| compound | space group | system | method | remark | result |
|---|---|---|---|---|---|
| MgAl2O4 spinel | Fd-3m | interstitial Au, in the growth that favours it most, with chemical potentials relative to the elements of 0 eV for Au | r2SCAN with HSE06 band edges | a lower state may be missing; an unsure finite-size correction; not checked against measurements | formation energy at the VBM for charge state +5 0.10 eV; formation energy at the VBM for charge state +4 0.25 eV; formation energy at the VBM for charge state +3 1.02 eV |
| a-SiOCN containing 11 at.% H (Si40O40N18C10H14 cell) | - | reaction Si-C + CH3OH → Si-OCH3 + H-C of one molecule with one Si-C bond, for cleavage of one typical 1.86 Å bond between the Si under attack (bound to 2 O, 1 N, 1 C) and the departing C (bound to 2 H, 2 Si, at 109°, 110° and 112° to that bond) | r2SCAN on r2SCAN+rVV10 geometries | the same calculation in r2SCAN+rVV10 missed its lab check on reaction energies; the glass is a bond-switching model; other bonds change too | reaction energy ΔE referenced to the isolated molecule and the bare glass, negative if favorable 1.77 eV |
| the reaction NH3* → NH2* + H* on Rh(211) precovered with 1.7 (Cp) per nm² | - | 1.78 nm² cell | harmonic transition-state theory on RPBE//rev-vdW-DF2 | the search may have missed a lower arrangement of the layer | log₁₀ of the forward rate constant kf (s⁻¹) at 200 °C 4.0; log₁₀ of the forward rate constant kf (s⁻¹) at 300 °C 5.4; log₁₀ of the forward rate constant kf (s⁻¹) at 400 °C 6.4; log10 of the site-normalized backward rate constant in s⁻¹ at unit coverages, 300 °C 1.7 |
| single-layer MoS2 | - | one impact of a neutral 25 eV Ne atom, normal incidence, aim line 1.44 Å off one topmost S and 1.89 Å off a second topmost S, 0 K, frame of greatest force on the projectile | r2SCAN molecular dynamics | one trajectory, not a mean | total force on the impinging particle 12.2 eV/Å; distance from the impinging particle to its closest sulfur neighbor 1.67 Å; depth z of the projectile (z = 0 at the topmost host atom, z > 0 below) -0.59 Å; kinetic energy (KE) of the impinging particle 16.73 eV |
| monolayer of HfSe2 atop a polar Ga2Se3 monolayer isostructural with α-In2Se3 | - | 1×1/1×1 stack, matching strain applied to the polar layer, its 6-fold side facing HfSe2 and its polarization P pointing away | rev-vdW-DF2 | not checked against measurements | vacuum-to-vacuum electrostatic potential step (top minus bottom) -1.113 V |
| In-Ga-O in the amorphous phase (In:Ga at. ratio 1:2) | - | O atom (bonded to 1 In and 2 Ga; 3.23 Å from the defect) (the higher in coupling of 2 such) at an O vacancy (charge 0; the missing O was bonded to 3 Ga; nearest metals Ga at 1.5 Å, Ga at 1.6 Å, Ga at 2.6 Å, In at 3.1 Å and Ga at 3.4 Å) | r²SCAN | such values missed their lab check; a learned potential made the glass | ¹⁷O quadrupole coupling constant (C_Q) 6.44 MHz; electric field gradient asymmetry parameter 0.63 |
| α-quartz SiO2(10-10) with 7.6 vicinal silanols per nm², after adsorbing 4.6 HF per nm² | - | 1.31 nm² slab cell | HSE06//r2SCAN+rVV10 | - | E_VBM − E_vac for the upper half of the slab -9.35 eV; LUMO energy of the top half of the slab with respect to the vacuum level -1.51 eV |
| In-Ga-O in the amorphous phase (In:Ga at. ratio 2:1) | - | 12 O atoms (those within 4 Å of the defect) at interstitial H (charge -1; as H on metal; nearest metals Ga at 1.6 Å, In at 2.1 Å, In at 2.6 Å, In at 3.2 Å and In at 3.5 Å) | r²SCAN | not checked against measurements; a learned potential made the glass; usually not the lowest form at this charge; without the cell's charged background, about 0.2 eV higher per unit of positive charge | mean O 1s binding energy shift in the initial-state approximation, relative to the same atoms without the defect -0.20 eV |